Calculated properties

1. Zr<sub>2</sub>GaC MAX phase, nickel interstitial defect: r2SCAN meta-GGA binding energy of a single interstitial Ni atom 0.70 eV, volume change on inserting one Ni atom 3.1 Å³, change in total magnetization of the cell upon insertion of one Ni atom 0.00 μ_B